Calculations on SnPb3O8 (Pm) with MS0 (remark: doubtful: it includes the strain energy of another functional's geometry) yield an energy of mixing from PbO2 and SnO2 in the Pnma structure of 12.62 meV/atom.